DFT results

InGaZnO₄ quenched into the amorphous state at 3 K ps⁻¹, O atom (neighbours Ga at 1.87 Å (which has 4 O), Zn at 2.00 Å (4 O), Zn at 2.13 Å (4 O), In at 2.22 Å (6 O); 2.42 Å from the defect) at interstitial H (charge -1; as H on metal; nearest metals Zn at 1.7 Å, Zn at 1.9 Å, In at 2.2 Å, Ga at 2.7 Å and Ga at 3.1 Å)
functional: r2SCAN meta-GGA
remark: such values missed their lab check; a learned potential made the glass; usually not the lowest form at this charge; includes a lasting rearrangement of the glass
oxygen-17 quadrupolar coupling C_Q: -3.37 MHz
quadrupolar asymmetry: 0.79